Computed values

the first intermediate in the aqueous cleavage of the Si-N bond of Si(NH2)3-NH2 (a cluster model of silicon nitride) by HF2⁻ with NH4⁺ (3 further explicit waters, etchant at 1 mol/L, its parts already together, associative path; at this point: adduct) was studied in B3LYP-D4/C-PCM, where its Si–N distance to the leaving group equals 1.755 angstrom, its d(Si–F) of the new bond equals 1.720 angstrom and its angle between the newly formed bond and the leaving-group bond equals 92 deg.
the second intermediate in the aqueous cleavage of the Si-N bond of Si(NH2)2F-NHSiH3 (a cluster model of silicon nitride) by water (2 further explicit waters, in pure water, associative path; at this point: adduct) was studied in B3LYP-D4/C-PCM, where its Si–N distance to the leaving group equals 1.736 angstrom, its d(Si–O) of the new bond equals 1.683 angstrom and its angle between the newly formed bond and the leaving-group bond equals 120 deg.
Within B3LYP-D4/C-PCM, the second intermediate in the aqueous cleavage of the Si-N bond of Si(NH2)2(OH)-NHSiH3 (a cluster model of silicon nitride) by F⁻ (3 further explicit waters, etchant at 1 mol/L, associative path; at this point: adduct) is found to have a Si–N distance to the leaving group of 2.163 angstrom, a d(Si–F) of the new bond of 1.701 angstrom and an angle between the newly formed bond and the leaving-group bond of 179 deg.
Within ωB97X-D3(BJ), the gas-phase ligand exchange SiHCl3 + Al(N(CH3)2)3 → SiCl3N(CH3)2 + AlH(N(CH3)2)2 is found to have a r(Si–N) for the bond formed in the first product of 1.68 angstrom, a Mayer bond order of the new Si-N bond in the first product of 1.27, a Hirshfeld charge of Si in the first product of 0.38 e, a length of the newly formed Al–H bond in the second product of 1.58 angstrom, a MBO of the newly formed Al–H bond in product 2 of 0.98 and a q_Hirshfeld(Al) in product 2 of 0.53 e.
the first intermediate in the aqueous cleavage of the Si-N bond of Si(OH)F2-NHSiH3 (a cluster model of silicon nitride) by H3PO4 (3 further explicit waters, etchant at 1 mol/L, associative path; at this point: adduct) was studied in B3LYP-D4/C-PCM, where its Si–N distance to the leaving group equals 1.713 angstrom.
Within PBE0-D3(BJ), gaseous SiCl3N(C(CH3)(NCH(CH3)2))(CH(CH3)2) is found to have a Si–N distance of 1.80 angstrom, a shortest Si-Cl bond length of 2.070 angstrom and a d_max(Si-Cl) of 2.13 angstrom.
Within B3LYP-D4/C-PCM, the second intermediate in the aqueous cleavage of the Si-N bond of Si(NH2)2F-NHSiH3 (a cluster model of silicon nitride) by water (helped by ethylenediamine) (3 further explicit waters, etchant at 1 mol/L, associative path; at this point: adduct) is found to have a Si–N distance to the leaving group of 1.761 angstrom, a d(Si–O) of the new bond of 1.774 angstrom and an angle between the newly formed bond and the leaving-group bond of 93 deg.
Within B3LYP-D4/C-PCM, the third intermediate in the aqueous cleavage of the Si-N bond of SiF3-NHSiH3 (a cluster model of silicon nitride) by water (helped by H3PO4) (3 further explicit waters, etchant at 1 mol/L, associative path; at this point: adduct) is found to have a Si–N distance to the leaving group of 1.945 angstrom.
Within B3LYP-D4/C-PCM, the first intermediate of Si-N bond cleavage by H3PO4 in the silicon nitride cluster model Si(NH2)2F-NHSiH3 in water (6 further explicit waters, etchant at 1 mol/L, associative path; at this point: adduct) is found to have a Si–N distance to the leaving group of 1.721 angstrom, a d(Si–O) of the new bond of 1.694 angstrom and an angle between the newly formed bond and the leaving-group bond of 118 deg.
the first transition state in the aqueous cleavage of the Si-N bond of SiF3-NHSiH3 (a cluster model of silicon nitride) by water (3 further explicit waters, in pure water, associative path; at this point: Si-O forms) was studied in B3LYP-D4/C-PCM, where its Si–N distance to the leaving group equals 1.673 angstrom, its imaginary frequency magnitude equals 44 cm-1, its forming Si–O bond distance equals 2.577 angstrom and its angle of the bond being formed to the leaving-group bond equals 80 deg.
the fifth intermediate in the aqueous cleavage of the Si-N bond of Si(NH2)3-N(SiH3)2 (a cluster model of silicon nitride) by acid hydrolysis with H3O⁺ (3 further explicit waters, etchant at 1 mol/L, associative path; at this point: adduct) was studied in B3LYP-D4/C-PCM, where its Si–N distance to the leaving group equals 2.037 angstrom.
the second intermediate in the aqueous cleavage of the Si-N bond of Si(NH2)3-NHSiH3 (a cluster model of silicon nitride) by water (helped by ethylenediamine) (3 further explicit waters, etchant at 1 mol/L, associative path; at this point: adduct) was studied in B3LYP-D4/C-PCM, where its Si–N distance to the leaving group equals 1.772 angstrom, its d(Si–O) of the new bond equals 1.846 angstrom and its angle between the newly formed bond and the leaving-group bond equals 90 deg.
Within B3LYP-D4/C-PCM, the second intermediate in the aqueous cleavage of the Si-N bond of SiF3-N(SiH3)2 (a cluster model of silicon nitride) by two HF (3 further explicit waters, etchant at 1 mol/L, its parts already together, associative path; at this point: adduct) is found to have a Si–N distance to the leaving group of 1.953 angstrom.
Within B3LYP-D4/C-PCM, the first transition state in the aqueous cleavage of the Si-N bond of Si(NH2)3-N(SiH3)2 (a cluster model of silicon nitride) by water (helped by NH4⁺) (3 further explicit waters, etchant at 1 mol/L, associative path; at this point: Si-O forms and H transfer) is found to have a Si–N distance to the leaving group of 1.717 angstrom, an imaginary frequency magnitude of 57 cm-1, a forming Si–O bond distance of 2.648 angstrom and an angle of the bond being formed to the leaving-group bond of 86 deg.
Within B3LYP-D4/C-PCM, the second transition state in the aqueous cleavage of the Si-N bond of Si(OPO(OH)2)(OH)2-NHSiH3 (a cluster model of nitride in phosphoric acid) by HF (3 further explicit waters, etchant at 1 mol/L, associative path; at this point: Si-N breaks) is found to have a Si–N distance to the leaving group of 2.671 angstrom and an imaginary frequency magnitude of 62 cm-1.
Within B3LYP-D4/C-PCM, the second transition state in the aqueous cleavage of the Si-N bond of Si(NH2)2F-NHSiH3 (a cluster model of silicon nitride) by acid hydrolysis with H3O⁺ (2 further explicit waters, etchant at 1 mol/L, associative path; at this point: 3 H transfers) is found to have a Si–N distance to the leaving group of 1.723 angstrom and an imaginary frequency magnitude of 681 cm-1.
Within B3LYP-D4/C-PCM, the intermediate in the aqueous cleavage of the Si-N bond of Si(NH2)3-NH2 (a cluster model of silicon nitride) by HF (3 further explicit waters, etchant at 1 mol/L, associative path; at this point: adduct) is found to have a Si–N distance to the leaving group of 2.032 angstrom, a d(Si–F) of the new bond of 1.710 angstrom and an angle between the newly formed bond and the leaving-group bond of 178 deg.
the second reaction intermediate for Si–N bond cleavage by H3PO4 in the silicon nitride cluster model SiF3-NHSiH3 in aqueous solution (3 further explicit waters, etchant at 1 mol/L, associative path; at this point: adduct) was studied in B3LYP-D4/C-PCM, where its Si–N distance to the leaving group equals 1.947 angstrom, its d(Si–O) of the new bond equals 1.648 angstrom and its angle between the newly formed bond and the leaving-group bond equals 92 deg.
the first intermediate in the aqueous cleavage of the Si-N bond of Si(SiH3)(NH2)2-NHSiH3 (a cluster model of silicon-rich nitride) by F⁻ (3 further explicit waters, etchant at 1 mol/L, associative path; at this point: adduct) was studied in B3LYP-D4/C-PCM, where its Si–N distance to the leaving group equals 1.757 angstrom, its d(Si–F) of the new bond equals 1.823 angstrom and its angle between the newly formed bond and the leaving-group bond equals 87 deg.
the fourth transition state in the aqueous cleavage of the Si-N bond of SiF3-N(SiH3)2 (a cluster model of silicon nitride) by water (helped by H3PO4) (3 further explicit waters, etchant at 1 mol/L, associative path; at this point: Si-N breaks) was studied in B3LYP-D4/C-PCM, where its Si–N distance to the leaving group equals 2.347 angstrom and its imaginary frequency magnitude equals 178 cm-1.
Within ωB97X-D3(BJ), the transition state of the gas-phase reaction Si(CH3)3(N(CH3)2) + SiH(NH2)3 → SiH(CH3)3 + Si(NH2)3(N(CH3)2) (singlet path; second reactant: a molecular model of a hydride on nitride; surface modeled: silicon nitride) is found to have a forming Si–N bond length of 1.84 angstrom and a Mayer bond order of the forming Si-N bond of 0.78.
Within B3LYP-D4/C-PCM, TS3 (Si–N bond cleavage, Si nitride model cluster Si(NH2)3-N(SiH3)2, aqueous H2F3⁻ etchant) (3 further explicit waters, etchant at 1 mol/L, associative path; at this point: Si-N breaks) is found to have a Si–N distance to the leaving group of 2.442 angstrom and an imaginary frequency magnitude of 155 cm-1.
Within B3LYP-D4/C-PCM, the first intermediate in the aqueous cleavage of the Si-N bond of Si(NH2)3-NHSiF3 (a cluster model of silicon nitride) by HF with H3O⁺ (3 further explicit waters, etchant at 1 mol/L, its parts already together, associative path; at this point: adduct) is found to have a Si–N distance to the leaving group of 1.738 angstrom, a d(Si–O) of the new bond of 1.821 angstrom and an angle between the newly formed bond and the leaving-group bond of 90 deg.
Within B3LYP-D4/C-PCM, the fifth intermediate in the aqueous cleavage of the Si-N bond of Si(NH2)2F-NHSiH3 (a cluster model of silicon nitride) by water (4 further explicit waters, in pure water, associative path; at this point: adduct) is found to have a Si–N distance to the leaving group of 2.030 angstrom, a d(Si–O) of the new bond of 1.594 angstrom and an angle between the newly formed bond and the leaving-group bond of 91 deg.
the second transition state in the aqueous cleavage of the Si-N bond of Si(OH)2-NH in the ring Si(OH)2NH(SiH2NH) (a cluster model of silicon nitride) by HF2⁻ (3 further explicit waters, etchant at 1 mol/L, associative path; at this point: Si-N breaks) was studied in B3LYP-D4/C-PCM, where its Si–N distance to the leaving group equals 2.321 angstrom and its imaginary frequency magnitude equals 111 cm-1.
Within B3LYP-D4/C-PCM, the first intermediate in the aqueous cleavage of the Si-N bond of Si(NHSiH3)(NH2)2-NH2 (a cluster model of silicon nitride) by OH⁻ (3 further explicit waters, etchant at 1 mol/L, associative path; at this point: adduct) is found to have a Si–N distance to the leaving group of 1.782 angstrom, a d(Si–O) of the new bond of 1.825 angstrom and an angle between the newly formed bond and the leaving-group bond of 87 deg.
the second transition state in the aqueous cleavage of the Si-N bond of Si(NHSiH3)2F-NHSiH3 (a cluster model of silicon nitride) by HF with H3PO4 (3 further explicit waters, etchant at 1 mol/L, its parts already together, associative path; at this point: 2 H transfers) was studied in B3LYP-D4/C-PCM, where its Si–N distance to the leaving group equals 1.856 angstrom and its imaginary frequency magnitude equals 922 cm-1.
Within B3LYP-D4/C-PCM, the second intermediate in the aqueous cleavage of the Si-N bond of Si(NH2)3-NHSiH3 (a cluster model of silicon nitride) by HF with acetic acid (3 further explicit waters, etchant at 1 mol/L, its parts already together, associative path; at this point: adduct) is found to have a Si–N distance to the leaving group of 1.865 angstrom, a d(Si–F) of the new bond of 1.698 angstrom and an angle between the newly formed bond and the leaving-group bond of 89 deg.
the first intermediate in the aqueous cleavage of the Si-N bond of Si(CH3)(NH2)2-NHSiH3 (a cluster model of SiCN) by HF with H3O⁺ (3 further explicit waters, etchant at 1 mol/L, its parts already together, associative path; at this point: adduct) was studied in B3LYP-D4/C-PCM, where its Si–N distance to the leaving group equals 1.720 angstrom, its d(Si–F) of the new bond equals 1.744 angstrom and its angle between the newly formed bond and the leaving-group bond equals 90 deg.
Within B3LYP-D4/C-PCM, the third transition state in the aqueous cleavage of the Si-N bond of Si(NHSiH3)(NH2)2-NHSiH3 (a cluster model of silicon nitride) by water (helped by H3PO4) (3 further explicit waters, etchant at 1 mol/L, associative path; at this point: 2 H transfers) is found to have a Si–N distance to the leaving group of 1.721 angstrom and an imaginary frequency magnitude of 666 cm-1.
TS3 (Si–N bond cleavage by H3PO4, Si nitride model cluster Si(NH2)(OH)2-NHSiH3, aqueous phase) (3 further explicit waters, etchant at 1 mol/L, associative path; at this point: Si-N breaks) was studied in B3LYP-D4/C-PCM, where its Si–N distance to the leaving group equals 2.649 angstrom and its imaginary frequency magnitude equals 94 cm-1.
Within B3LYP-D4/C-PCM, the first transition state in the aqueous cleavage of the Si-N bond of Si(NH2)(OH)2-NH2 (a cluster model of silicon nitride) by water (3 further explicit waters, in pure water, associative path; at this point: Si-O forms) is found to have a Si–N distance to the leaving group of 1.955 angstrom, an imaginary frequency magnitude of 125 cm-1, a forming Si–O bond distance of 2.181 angstrom and an angle of the bond being formed to the leaving-group bond of 174 deg.